We ran DFT-PBEsol on PdRh$_{2}$O$_{4}$ in Fd$\bar{3}$m, no. 227 (same cell size and shape as CuRh$_{2}$O$_{4}$) (remark: doubtful) and found that its N(E) within ~0.4 eV of E$_{F}$ is 0.819 states/eV per atom.
When Ti$_{5}$NbC$_{3}$N$_{3}$ in P3m1, no. 156 (uniaxial strain ε = -3% along [1$\bar{1}$00]) is calculated with DFT-PBE, the N(E) within ~0.4 eV of E$_{F}$ is 0.325 states/eV per atom, the strain energy is 13.40 meV per atom and the uniaxial stress (tension positive) is -14.31 GPa.
We ran BLYP on TiZn$_{2}$ Laves phase (-3% equibiaxial strain in (0001)) (remark: doubtful) and found that its N(E) within ~0.4 eV of E$_{F}$ is 1.139 states/eV per atom.
When Rh$_{2}$Co$_{4}$CuAl$_{7}$ in Amm2, no. 38 (+1.8% shear, axes [100] and [010]) is calculated with DFT-PBEsol, the N(E) within ~0.4 eV of E$_{F}$ is 0.443 states/eV per atom and the strain energy is 1.654 meV per atom.
We ran DFT-PBEsol on G-phase Zr$_{6}$Co$_{7}$Al$_{16}$ (uniaxial strain ε = -1% along [001]) and found that its N(E) within ~0.4 eV of E$_{F}$ is 0.702 states/eV per atom, its strain energy is -0.546 meV per atom and its uniaxial stress (tension positive) is -0.575 GPa.
When BaAgFeAs$_{2}$ in F222, no. 22 is calculated with DFT-PBEsol, the N(E) within ~0.4 eV of E$_{F}$ is 0.445 states/eV per atom and the highest spin moment of any atom is 2.803 μ_B.
When GaB$_{5}$N$_{3}$P$_{3}$ in Amm2, no. 38 (under 0.5 GPa) is calculated with GFN1-xTB (tight binding), the N(E) within ~0.4 eV of E$_{F}$ is 0.049 states/eV per atom.
When Ta$_{2}$V$_{2}$GeSi$_{7}$ in Imm2, no. 44 is calculated with DFT (LDA), the N(E) within ~0.4 eV of E$_{F}$ is 0.368 states/eV per atom.